DFT results

We ran EAM (force field) on cubic MoW<sub>2</sub>Ta in Fm-3m and found that its lowest optical phonon at the zone centre (negative if imaginary) is 166.5 cm⁻¹.
When In2V2O7 in C2/m is calculated with PET-OMat-S (machine-learned potential), the lowest optical phonon at the zone centre (negative if imaginary) is 106.5 cm⁻¹.
When monoclinic La<sub>6</sub>PAs<sub>5</sub> in C2/m is calculated with SevenNet-l3i5 (machine-learned potential), the lowest optical phonon at the zone centre (negative if imaginary) is 76.68 cm⁻¹.
When Fe3In in P63/mmc is calculated with MACE-MPA-0 (machine-learned potential), the lowest optical phonon at the zone centre (negative if imaginary) is 49.34 cm⁻¹.
When Ca4RhAu3 in R-3m is calculated with MACE-MPA-0 (machine-learned potential), the lowest optical phonon at the zone centre (negative if imaginary) is 43.12 cm⁻¹.
We ran PET-OMAD-S (machine-learned potential) on rhombohedral YCaTeSe in R3m and found that its lowest optical phonon at the zone centre (negative if imaginary) is 122.8 cm⁻¹.
We ran DFT (PBEsol) on rhombohedral MoTaZr<sub>2</sub>C<sub>4</sub> in R3m and found that its lowest optical phonon at the zone centre (negative if imaginary) is 105.8 cm⁻¹.
When tetragonal Fe<sub>4</sub>Mo in I4/m is calculated with DFT (PBEsol), the lowest optical phonon at the zone centre (negative if imaginary) is 189.0 cm⁻¹.
When tetragonal GaPt<sub>8</sub> in I4/mmm is calculated with PET-OMat-S (machine-learned potential), the lowest optical phonon at the zone centre (negative if imaginary) is 80.30 cm⁻¹.
When In2PAs in Pca21 is calculated with PET-OMAD-S (machine-learned potential), the lowest optical phonon at the zone centre (negative if imaginary) is 47.04 cm⁻¹.
We ran PET-OMat-S (machine-learned potential) on monoclinic Nb<sub>2</sub>Ti<sub>3</sub>C<sub>4</sub> in C2/m and found that its lowest optical phonon at the zone centre (negative if imaginary) is 167.1 cm⁻¹.
When tetragonal Al<sub>5</sub>RhRu<sub>4</sub> in P4/m is calculated with SevenNet-l3i5 (machine-learned potential), the lowest optical phonon at the zone centre (negative if imaginary) is 96.24 cm⁻¹.
When tetragonal Pd<sub>3</sub>RuSc<sub>4</sub> in P4/mmm is calculated with SevenNet-0 (machine-learned potential), the lowest optical phonon at the zone centre (negative if imaginary) is 33.57 cm⁻¹.
We ran DFT (PBEsol) on orthorhombic Ru<sub>6</sub>MnV<sub>5</sub> in Cmmm (remark: not the ground state) and found that its lowest optical phonon at the zone centre (negative if imaginary) is 59.52 cm⁻¹.
We ran MACE-MPA-0 (machine-learned potential) on tetragonal Al<sub>5</sub>CuMn<sub>4</sub> in P4/mmm and found that its lowest optical phonon at the zone centre (negative if imaginary) is 81.23 cm⁻¹.
When orthorhombic Mo<sub>3</sub>GeSi<sub>5</sub> in Imm2 is calculated with PET-OMAD-S (machine-learned potential), the lowest optical phonon at the zone centre (negative if imaginary) is 162.3 cm⁻¹.